Calculated properties

Compound; Symmetry; System; Functional; Remark; Substitution energy [eV]
YSc5InN7; No. 8; S incorporated on the N sublattice (site 3 of 7), 1 in 28; LDA; doubtful: it includes the strain energy of another functional's geometry; 0.88